First-principles data

formula  space group  system  method  remark  ²⁹Si A-tensor principal component of least magnitude [MHz]  intermediate-magnitude principal value of the ²⁹Si hyperfine tensor [MHz]  largest-magnitude principal value of the ²⁹Si hyperfine tensor [MHz]
diamond cubic Si  Fd-3m  In on Si's site next to interstitial O, charge 0, spin 1/2, about Cs symmetry, nucleus: Si with 3 Si at 2.32 to 2.35 Å and 1 In at 2.53 Å, 3.79 Å from the atom with the most spin  HSE  the isotropic part lacks core polarization  -30.0  -31.5  -80.9